DFT results

Cu(210) surface vacancy (fcc), ideal cut
functional: r2SCAN
remark: not checked against measurements; this ideal face wouldn't be stable in equilibrium
Vineyard frequency prefactor, [001] crossing hop: 4.5 THz
absolute value of the imaginary vibrational frequency at the transition state, across [001]: 1.6 THz